When SrCaRuH6 (space group F-43m, cubic) is calculated with WC, the electron effective mass is 0.67 m_e.
When Al5P4As (space group I-4, tetragonal) is calculated with mBJ (remark: doubtful), the electron effective mass is 0.36 m_e.
We ran r2SCAN-L on Be5SSe4 (space group R3m) and found that its electron effective mass is 0.37 m_e.
When BaPbNb2N2O4 (space group I4mm) is calculated with LAK (remark: doubtful), the electron effective mass is 0.64 m_e.
When PbZn3S4 (space group P-43m, cubic) is calculated with PBEsol, the electron effective mass is 0.32 m_e.
When Ga7PSb6 (space group I-4m2, tetragonal) is calculated with r2SCAN, the electron effective mass is 0.03 m_e.
We ran LDA on Ca3PBr3 (space group Pm-3m) and found that its electron effective mass is 0.34 m_e.
When CsLaTe2 (space group R3m) is calculated with r2SCAN, the electron effective mass is 0.68 m_e.
When MgCd3S2Te2 (space group Amm2, orthorhombic) is calculated with HSE12, the electron effective mass is 0.17 m_e.
When Au2InGaTe4 (space group P1, triclinic) is calculated with TM (remark: doubtful: the gap is so narrow that the bands may be inverted), the electron effective mass is 0.37 m_e.
We ran TASK on YTeH (space group C2/m, monoclinic) (remark: doubtful) and found that its electron effective mass is 2.44 m_e.
When RbTaOI3Br (space group P1, triclinic) is calculated with HSE06+D3(BJ) (remark: doubtful), the electron effective mass is 0.96 m_e.
We ran LDA on Mg3GeSe4 (space group I-42m, tetragonal) and found that its electron effective mass is 0.53 m_e.
When BaAl2SiSe6 (space group P1, triclinic) is calculated with r2SCAN+D3(BJ)-ATM, the electron effective mass is 0.43 m_e.
When NaSrTeI (space group R3m, rhombohedral) is calculated with r2SCAN, the electron effective mass is 0.53 m_e.
We ran PBEsol on Sc2O2Se (space group P-3m1, trigonal) and found that its electron effective mass is 0.74 m_e.